{"compound": "hydrogen-terminated GaN(0001) surface", "system": "neutral As atom on N's site, H on three top atoms in four, 1.05 nm² cell", "method": "r2SCAN+rVV10", "mean As–host bond length d_avg at a site in the second atomic layer [angstrom]": 2.35, "average As–host bond length for As in the sixth atomic layer [angstrom]": 2.25}
{"compound": "clean Si(001)-2×1, strained by −1.5% in its plane", "system": "neutral As atom on Si's site, 2.29 nm² cell", "method": "r2SCAN+rVV10", "remark": "a carrier lies partly on the slab's underside", "mean length of the As atom's bonds to the host (in the sixth atomic layer) [Å]": 2.40, "mean length of the As atom's bonds to the host (in the ninth atomic layer) [Å]": 2.40}